{"formula": "body-centred cubic W(110) / F / body-centred cubic W(110) stack with F at 3.5 × 10¹⁴ cm⁻²", "case": "stacking from bottom to top, close-packed rows parallel", "xc": "r²SCAN", "remark": "this method missed its lab check; an idealized interface; the parted faces rebuild", "work of separation along the weakest cleavage plane [J/m^2]": 4.67}
{"formula": "rock salt GaN with Si on 6.25% of the cation sites and compensating vacancies on 2.08% of the cation sites", "case": "stress-free, one quasi-random Ga44Si3N48 cell", "xc": "r²SCAN+rVV10", "remark": "not checked against measurements", "a-axis lattice constant [Å]": 4.192}
{"formula": "Pca2_1 ZrO2 (101) slab in vacuum (8 cation layers)", "case": "polar axis along c, 3 NH3 adsorbed on each surface per 37 Å² cell", "xc": "LDA on r²SCAN+rVV10 geometries", "remark": "not checked against measurements; it may have no barrier to the lower form; sensitive to the arrangement of H; only metastable", "vacuum level difference between the polar faces (positive minus negative) [eV]": -1.75}
{"formula": "tungsten semicarbide", "sg": "P-31m", "case": "Si(i) diffusion", "xc": "r²SCAN", "remark": "not checked against measurements", "migration energy in the (001) plane [eV]": 1.25, "activation energy for migration in three dimensions [eV]": 2.16, "dissolution energy of Si at the rate-limiting saddle point (reference: bulk silicon) [eV]": 5.38}
{"formula": "clean a-HfO2 surface", "case": "reaction [C2H6N]* + MoO2Cl2 → Cl* + [C2H6N]MoO2Cl at a full inhibitor layer of (dimethylamino)trimethylsilane (bound by SiMe3(NMe2) → SiC3H9* + C2H6N*; 0.8 per nm²), 10 Pa gas pressure, 1.19 nm² cell", "xc": "transition-state theory on r²SCAN+rVV10", "remark": "not checked against measurements; from a constrained structure, not a true saddle; in the adsorbed product the ligand only bridges to the surface; one patch of a glass that a learned potential made; with estimated vibrations", "log10 of the back-reaction rate constant in s⁻¹ at 400 °C": 9.9}
{"formula": "Be-doped monoclinic Hf0.5Zr0.5O2 (P21/c) with Be on 3.12% of cation sites and charge-compensating vacancies on 1.56% of O sites", "case": "fully relaxed, single Zr16Hf15BeO63 SQS", "xc": "r²SCAN", "average low-frequency dielectric constant at constant strain": 18.5, "lowest principal static κ at fixed strain": 15.4, "middle principal static relative permittivity at fixed strain": 19.5, "largest eigenvalue of the static dielectric tensor at fixed strain": 20.6}
{"formula": "the gas-phase dissociative ionization e⁻ + WOF2 → WOF⁺ + F + 2 e⁻", "xc": "CCSD(T)//ωB97X-D3(BJ)", "remark": "not checked against measurements", "0 K thermochemical limit for the reaction [eV]": 14.92}
{"formula": "zinc blende Al0.75Sc0.25N with B on 2.08% of the cation sites", "case": "stress-free, one quasi-random Al35Sc12BN48 cell", "xc": "HSE06 on r²SCAN+rVV10 geometries", "remark": "not checked against measurements", "energy relative to the wurtzite-type (B4) structure [meV per formula unit]": 100.8}
{"formula": "the aqueous cleavage of the Si-N bond of Si(NH2)(OH)2-N(SiH3)2 (a cluster model of silicon nitride) by acid hydrolysis with H3O⁺", "case": "3 further explicit waters, etchant at 1 mol/L, associative path", "xc": "ωB97M-V/SMD//B3LYP-D4", "remark": "this method missed its lab check; ωB97M-V's Si-N barriers are far below those from measured etch rates", "gas-phase electronic contribution to the activation free energy at 25 °C [kJ mol⁻¹]": 77.0, "continuum solvation term of the activation Gibbs energy ΔG‡ at 25 °C [kJ mol⁻¹]": -46.0, "zero-point correction to the Gibbs free energy barrier at 25 °C [kJ mol⁻¹]": -2.2, "finite-temperature enthalpy correction to the Gibbs free energy barrier (without ZPVE) at 25 °C [kJ mol⁻¹]": -4.9, "−TΔS‡ at 25 °C [kJ mol⁻¹]": 12.2}
{"formula": "SiH2CH3* on mixed Ru/Si-terminated RuSi(110) (CsCl structure)", "xc": "RPBE//rev-vdW-DF2", "remark": "the same calculation in rev-vdW-DF2 missed its lab check", "formation energy (gas-phase references: CH4, SiH4, H2) [eV]": -0.43}
{"formula": "gaseous CF3C≡CH", "case": "name: 3,3,3-trifluoropropyne", "xc": "PBE0-D3(BJ)//ωB97X-D3(BJ)", "remark": "not checked against measurements; the ion is at best metastable", "VDE of the anion [eV]": 1.48}
{"formula": "gas-phase reaction GaMe3 + HF → GaMe2F + CH4", "xc": "r²SCAN-D4//PBE0-D3(BJ)", "reaction enthalpy change, ΔH_rxn (298 K) [kJ mol⁻¹]": -131.9}
{"formula": "bare cubic TaN(100), distorted", "case": "surface N atom (bonded to 5 Ta, and to Mo of the adsorbate; 0.6 Å below the adsorbate-free surface's top heavy atom) beside intact adsorbed MoO2Cl2, coverage 0.65 per nm²", "xc": "r²SCAN on r²SCAN+rVV10 geometries", "remark": "the thin slab distorts; the surface is metastable, as it has a lower form", "ground-state partial charge on N from Bader analysis [e]": -1.73, "Bader charge of N with the core hole (hole charge included) [e]": -1.44}
{"formula": "1.5% biaxially compressed SiO2/Si(001)", "case": "O atom (bonded to 2 Si at 1.61 to 1.70 Å with an angle of 117°; 3.3 Å from the defect's centre; 0.5 Å into the Si from the interface) at a Si dangling bond (backed by three Si, a model of the Pb1 centre) (charge +1; 1.4 Å into the Si from the interface) in a stack", "xc": "HSE", "remark": "one small model of the interface", "O IAO charge (ground state) [e]": -0.88}
{"formula": "wurtzite AlN with 12.5% Mg on the cation sublattice compensated by V_N on 4.17% of N sites", "case": "fully relaxed, single Al42Mg6N46 SQS", "xc": "HSE", "ε_11^S (static, ⊥ c)": 7.93, "ε_∥(0) for E ∥ c at fixed strain": 9.47}
{"formula": "gas-phase association complex of HfCl4 and Si(OH)(CH3)(OSiH3)2 preceding formation of Hf(OSi(CH3)(OSiH3)2)Cl3 with loss of HCl", "case": "singlet; second reactant: a molecular model of a silanol beside a methyl; surface modeled: a low-k organosilicate", "xc": "PW6B95-D3(BJ)//ωB97X-D3(BJ)", "remark": "not checked against measurements", "H − H(separated reactants) at 298 K [kJ mol⁻¹]": -94.7}
{"formula": "molecular O2 at an interstitial site in a-Ga-Zn-O (Ga:Zn atomic ratio 1:5)", "case": "void-adjacent site where it sits as triplet O2 in charge state 0, one O not bonded to any metal, the other bonded to Zn at 2.47 Å", "xc": "HSE06 (relaxed in HSE06)", "remark": "a learned potential made the glass; not checked against measurements, and a related check on crystals missed; one site in one model", "(−/0) level's depth below the conduction band minimum [eV]": 0.93}
{"formula": "aqueous oxidation of the Si-H bond of Si(SiH3)(PH2)(OH)-H (a cluster model of silicon with phosphorus) by peracetic acid", "case": "explicit solvation by 3 extra waters, 1 molar etchant, oxidation in more than one elementary step", "xc": "ωB97M-V/SMD//B3LYP-D4", "remark": "this method missed its lab check", "largest free energy barrier at 25 °C measured from the reactants or any preceding minimum [kJ mol⁻¹]": 117.3, "decadic logarithm of the Eyring–Polanyi rate per bond in s⁻¹ at 25 °C with etchant at 1 mol dm⁻³": -7.8, "decimal logarithm of the second-order Eyring rate coefficient per bond in dm³ mol⁻¹ s⁻¹ at 25 °C and infinite dilution": -7.8}
{"formula": "Al3Ni2", "sg": "P-3m1", "case": "Al on the Ni site (Al(Ni))", "xc": "PBEsol + dilute-defect thermodynamics", "remark": "not checked against measurements", "E_f^eff (300 °C, stoichiometric) [eV]": 0.52, "apparent activation energy of defect formation at 300 °C for a 0.2 at.% Al excess [eV]": -0.01, "apparent activation energy of defect formation at 300 °C for a 0.2 at.% Ni excess [eV]": 1.40}
{"formula": "gaseous tetrakis(dimethylamido)zirconium (Zr(NMe2)4)", "case": "C atom (bonded to 3 H and N; one of 8 alike), molecule in vacuo", "xc": "r²SCAN ΔSCF on r²SCAN+rVV10 geometries", "remark": "its lab check passed, but lacked some of these elements", "E_B(C 1s) (E_vac = 0, calibrated to one experimental line) [eV]": 290.82, "C 1s binding energy shift relative to C bonded to 4 H in gas-phase CH4 [eV]": -0.03, "initial-state term of ΔE_B(C 1s) relative to C attached to 4 H in CH4 gas [eV]": 0.88, "final-state contribution to the C 1s core-level shift relative to C bonded to 4 H in gas-phase CH4 [eV]": -0.91}
{"formula": "V_N near the Si3N4/Si(111) interface", "case": "distance to interface 2 = 2.9 Å, in a-Si3N4, Si coordination number 3", "xc": "HISS", "remark": "one site in one model; shallow levels aren't counted; includes a wider rearrangement of the stack", "stable charge state q for E_F = E_V (Si) [e]": 1, "stable charge state at the Si CBM [e]": -1}
{"formula": "H transfer from adsorbed Mo(N(CH3)2)4 to the surface to form Mo(CH3NCH2)(N(CH3)2)3* + H* on Mo(110) already covered with 11.4 O atoms/nm²", "case": "1.75 nm² surface supercell", "xc": "harmonic transition-state theory on r²SCAN+rVV10//rev-vdW-DF2", "remark": "the same calculation in rev-vdW-DF2 missed its lab check on clean surfaces' barriers; includes a transfer of charge that depends on the cell, and is probably overstated; an adsorbed state may be short-lived; it may split as it lands; the layer has a lower arrangement that the search missed; may be too fast, as any rise to the separated fragments isn't counted", "log10 of the rate constant of the forward reaction in s⁻¹ at 200 °C": 5.8, "log10 of the rate constant of the forward reaction in s⁻¹ at 300 °C": 6.7, "log10 of the rate constant of the forward reaction in s⁻¹ at 400 °C": 7.4}
{"formula": "reaction WOCl4* + SiH3* → WOCl3* + SiH3Cl* on the Si-terminated tetragonal WSi2(112) surface", "xc": "r²SCAN+rVV10//rev-vdW-DF2", "remark": "the same calculation in rev-vdW-DF2 missed its lab check; further bonds break past the saddle", "energy barrier measured from the isolated adsorbed reactants [eV]": 1.18}
{"formula": "gas-phase electron-impact dissociative ionization RhOF + e⁻ → O⁺ + RhF + 2e⁻", "xc": "PBE0-D3(BJ)//ωB97X-D3(BJ)", "remark": "not checked against measurements", "0 K thermochemical limit for the reaction [eV]": 17.94}
{"formula": "AlN(10-10), with one F on each top Al and one H on each top N", "case": "etch step *AlF + *NH + HF(g) + HF(g) → *AlF-F + *NH-H + HF(g) (HF splitting its H-F bond over AlF and NH, with a second HF as the proton's relay), 0.93 nm² cell", "xc": "transition-state theory on RPBE//r²SCAN+rVV10", "remark": "not checked against measurements; the products lie above the transition state", "log10 of the rate constant in s⁻¹ for reaction from the adsorbed state at 25 °C": -26.9}
{"formula": "Nb_Mo defect in freestanding single-layer 2H-MoS2 at +4% biaxial strain", "xc": "rev-vdW-DF2", "remark": "a lower bound, as the guest's own compounds aren't counted; not checked against measurements", "neutral dopant formation energy in Mo-rich conditions with bcc Nb as the dopant reference [eV]": -0.84, "neutral dopant formation energy in S-rich conditions with bcc Nb as the dopant reference [eV]": -3.38}
{"formula": "quartz (silicon dioxide)", "sg": "P3221", "case": "Pd interstitial (Pd(i)), at the energy minimum of the migration path", "xc": "r²SCAN", "remark": "a rival form or path lies close; not checked against measurements", "relaxation volume in charge state +1 with the Fermi level at the valence band maximum [Å^3]": 13.5, "relaxation volume in charge state +1 with the Fermi level at the conduction band minimum [Å^3]": 28.4}
{"formula": "gaseous HiPr-amd", "case": "10 Pa in 100 Pa of N2, HiPr-amd: N,N'-diisopropylacetamidine", "xc": "unimolecular rate theory on ωB97M(2)//PBE0-D3(BJ)", "remark": "the same calculation in ωB97M-V missed its lab check on main-group rates; faster routes may be missing", "decadic logarithm of the overall unimolecular decomposition rate by single-step reactions, in s⁻¹, at 100 °C": -19.7, "decadic logarithm of the overall unimolecular decomposition rate by single-step reactions, in s⁻¹, at 200 °C": -12.8, "decadic logarithm of the overall unimolecular decomposition rate by single-step reactions, in s⁻¹, at 300 °C": -8.3, "decadic logarithm of the overall unimolecular decomposition rate by single-step reactions, in s⁻¹, at 400 °C": -4.7, "temperature at which the total single-step unimolecular decomposition rate constant reaches 0.01 s⁻¹ [°C]": 485}
{"formula": "Co at the coincidence interface between Cu(111) and bilayer graphene", "case": "substituting on the most open Cu site, one solute atom per 0.66 nm², matched at 12:13 surface cells, rotated by 16.1°, graphene strained by -1.5% and -1.5%", "xc": "r²SCAN+rVV10", "remark": "not checked against measurements; an idealized interface, with no sites tried inside the graphene", "segregation energy from substitutional solution in bulk copper (negative when the solute is bound) [eV]": 0.18}
{"formula": "atomic H adsorbed on Ru(10-15) precovered with 1.8 PhEt per nm²", "case": "1.69 nm² cell, PhEt: ethylbenzene", "xc": "r²SCAN+rVV10//rev-vdW-DF2", "remark": "the same calculation in rev-vdW-DF2 missed its lab check on clean surfaces; the clean surface's cell may differ in width", "change in adsorption energy relative to the clean surface (positive = weaker binding) [eV]": 0.00}
{"formula": "reaction AlCl* → Al* + Cl* on Al/Ni-terminated NiAl(110) precovered with 10.7 O per nm²", "case": "0.94 nm² surface supercell", "xc": "RPBE//rev-vdW-DF2", "remark": "the surface itself rearranges; any barrier to entering the layer is left out; only an estimate, as no saddle converged; the top lies below the separated reactants or products", "E_TS − E(gas-phase reactant) [eV]": -2.20}
{"formula": "SiBr3CH3* → SiBr3* + CH3* on Si-terminated TaSi2(10-12)", "xc": "r²SCAN+rVV10//rev-vdW-DF2", "remark": "the same calculation in rev-vdW-DF2 missed its lab check; only an estimate, as no saddle converged; further bonds break past the saddle", "reaction barrier measured from the adsorbed reactant [eV]": 1.66, "E_TS − E(gas-phase reactant) [eV]": 1.13}